Calculated properties

MACE-MPA-0 (machine-learned potential) run on B2 LiHg, Ag-on-Hg substitution, 1/16 substitution finished: substitution energy = 0.30 eV
PBEsol run on Zn9Te8Cl (Cm, #8), middle pair finished: shortest distance between the two Cl atoms = 6.077 Å
MACE-MPA-0 (machine-learned potential) run on BiSbSTe2 (Cm, #8) finished: shear modulus (Hill average) = 7.08 GPa, Young's modulus (Hill average) = 16.89 GPa, highest zone-centre vibration of the computed cell = 222.7 cm⁻¹, Poisson's ratio (Hill average) = 0.194, longitudinal speed of sound in a polycrystal = 1.755 km/s, transverse speed of sound in a polycrystal = 1.081 km/s
PBEsol run on CdHgSTe (R3m, #160), (11-20)-oriented surface, 6.5 Å thick layer finished: electron affinity = 4.38 eV
PBEsol run on YScAl2N4 (R-3m), (11-20) surface, 7.8 Å film finished: electron affinity = 2.66 eV
WC run on CoNiSi2 (Pmn21, #31) finished: density of states within about 0.2 eV of the Fermi level = 0.345 states/eV per atom
PBEsol run on SrZrO3 (Pnma), (100) surface, 11.6 Å film finished: electron affinity = 2.33 eV
r²SCAN run on CsCNS (Pnma, #62), (100)-oriented surface, 4.1 Å thick layer finished: mean distance to the nearest neighbour = 1.768 Å, distance between the film's outermost nuclei = 3.811 Å, shortest distance between two atoms = 1.180 Å
RPBE run on Al3Ga3As4Sb2 (Cm, #8), (010)-oriented surface, 18.8 Å thick layer (remark: doubtful: it includes the strain energy of another functional's geometry) finished: surface energy = 0.55 J/m²
PET-OMat-S (machine-learned potential) run on ordered Sc0.5In0.5N (C2/m, #12) finished: formation energy = -0.81 eV per atom
PBEsol run on ZnTlGaO4 (R3m) finished: volume = 12.2 Å³ per atom
MACE-MPA-0 (machine-learned potential) run on vacancy-ordered double perovskite rubidium hexachlorotellurate (Fm-3m, #225), (111)-oriented surface, 6.1 Å thick layer finished: surface energy = 0.08 J/m²
optB88-vdW run on NiSeS (P21/c), (001) surface, 5.7 Å film finished: work function = 5.21 eV
PBE run on ordered W0.5Mo0.5Sb (P-6m2, #187), (11-20)-oriented surface, 3.6 Å thick layer finished: work function = 4.71 eV
PBEsol run on TiTaO4 (I41md, #109) finished: volume = 11.1 Å³ per atom
PBE run on vacancy-ordered double perovskite cesium hexachloromolybdate(IV) (Fm-3m, #225) finished: largest spin moment on one atom = 1.337 μB
PBEsol run on sulvanite-type copper tantalum sulfide, I-on-S substitution, 1/16 substitution (remark: doubtful) finished: change in volume per atom = 1.673 %
PBEsol run on TiTaNbAl9 (Cm) finished: formation energy = -0.39 eV per atom
RPBE run on CuPt (P4/mmm) (remark: doubtful) finished: density of states within about 0.4 eV of the Fermi level = 0.844 states/eV per atom
PBE run on AuSbV2O7 (C2), Ti substituting for V, 16.7% Ti finished: net spin moment of the cell = 0.996 μB, largest spin moment on one atom = 0.392 μB
PBE run on molybdenum phosphide (P-6m2, #187), (11-20)-oriented surface, 8.1 Å thick layer finished: mean distance to the nearest neighbour = 2.420 Å, distance between the film's outermost nuclei = 6.749 Å, shortest distance between two atoms = 2.388 Å
PBEsol run on ScAl4InN6 (C2/m, #12) finished: formation energy = -1.12 eV per atom
PET-OMAD-S (machine-learned potential) run on TiNbMo2 (Imm2, #44), (010)-oriented surface, 8.8 Å thick layer finished: surface energy = 2.49 J/m²
rev-vdW-DF2 run on LiCaSn (P-6m2), Ni substituting for Li (3-fold site), 1 in 12 (remark: doubtful: it includes the strain energy of another functional's geometry) finished: substitution energy = 1.00 eV